Compound & Symmetry & Functional & avg. NN distance at the Co site (12 neighbors) [Å] \\
\hline
PtPdCo2 & C2/m, monoclinic & GGA-PBEsol & 2.633 \\